1. BaLaAgS3 (No. 12): HSE06 computed smallest valence-to-conduction band separation at the same k-point 2.05 eV, computed fundamental gap including spin–orbit effects 2.01 eV
2. CeP2Se6 (No. 84): r²SCAN+rVV10 computed smallest valence-to-conduction band separation at the same k-point 0.80 eV